First-principles data

compound & space group & theory & refractive index n (λ → ∞) & optical dielectric constant & real refractive index (589 nm) & long-wavelength birefringence & birefringence at 589 nm & lowest photon energy with direct absorption coefficient α_dir ≥ 1 μm⁻¹ [eV] & expt. \\
\hline
rhombohedral As2SeS2 & R-3m, #166 & r2SCAN+rVV10 shifted to the HSE06 gap & 4.78 & 22.8 & 6.01 & 0.524 & 0.633 & 1.35 & As2SeS2 (amorphous): refractive index = 2.55 (at 1550 nm) \\